First-principles data

MnP-type PtSi(1 0 0) slab, 8.4 Å slab by DFT (r2SCAN) -> surface energy σ 1.63 J/m²